Calculated properties

The (001) surface of PtBiS (space group P213) (9.4 Å film) was studied in HSE06 (remark: doubtful: it includes the strain energy of another functional's geometry), where its surface energy per unit area equals 0.4 J/m².
The (010) surface of La2Cu2O5 (space group Pbam) (15.6 Å film) was studied in r2SCAN+D3(BJ), where its surface energy per unit area equals 1.0 J/m².
Within HISS, the (0 1 0) surface plane of Ag$_{2}$Al (space group P2$_{1}$/m, No. 11) (film thickness 7.5 Å) (remark: doubtful: it includes the strain energy of another functional's geometry) is found to have a surface energy per unit area of 1.0 J/m².
Within r2SCAN, the (0 0 1) surface plane of Ru$_{5}$PdGa$_{6}$ (space group Immm, No. 71) (film thickness 6.4 Å) is found to have a surface energy per unit area of 1.9 J/m².
The (0 0 1) surface plane of B1 ThC (film thickness 5.3 Å) was studied in PBEsol, where its surface energy per unit area equals 0.8 J/m².
Within EAM (force field), the (11-20) surface plane of NiAgCu$_{3}$ (space group R3m, No. 160) (film thickness 3.9 Å) is found to have a surface energy per unit area of 1.5 J/m².
The (0 1 0) surface plane of KNaPdS$_{2}$ (space group Cmc2$_{1}$, No. 36) (film thickness 22.0 Å) was studied in PBEsol, where its surface energy per unit area equals 0.5 J/m².
Within PBEsol, the (100) surface of SrMgPd2Ga (space group I-4m2) (6.3 Å film) is found to have a surface energy per unit area of 1.0 J/m².